| formula | symmetry | functional | low-frequency dielectric constant |
|---|---|---|---|
| IrSbTe | P213 | r2SCAN+rVV10 | 23.2 |